We ran HSE06@PBE on tetragonal GeZr3O8 (P-4m2, tetragonal) and found that its theoretical bandgap energy is 2.23 eV.
We ran PBE on LaTiNO2 (Pmma) and found that its theoretical bandgap energy is 0.85 eV.
We ran LAK on tetragonal GeSn4S2Te3 (I4mm, tetragonal) (at a pressure of 0.5 GPa) (remark: doubtful: the gap is so narrow that the bands may be crossed or inverted) and found that its theoretical bandgap energy is 0.08 eV.
When MnCoNi2 (Pmmm) (-4.5% uniaxial strain along [001]) is calculated with LDA, the theoretical bandgap energy is 0.00 eV.
We ran WC on trigonal ScCu2GaO4 (P-3m1, trigonal) (at a pressure of 3 GPa) and found that its theoretical bandgap energy is 1.12 eV.
Experimentally, unstrained CsBr (CsCl type, Pm-3m) has a band gap of 7.3 eV (mostly low-temperature values). When cubic CsBr (Fm-3m, cubic) (lattice parameters set to CsI values) is calculated with GW (G0W0@PBE), the theoretical bandgap energy is 6.68 eV.
We ran PBE0 on SnSi2O6 (C222) and found that its theoretical bandgap energy is 5.90 eV.
When As2SbTe3 (P3m1) is calculated with vdW-DF-C09, the theoretical bandgap energy is 0.00 eV.